Crystal & Space group & Theory & Volume [Å³/atom] \\
\hline
IrNdSi3 & I4mm, #107 & r2SCAN meta-GGA & 17.7 \\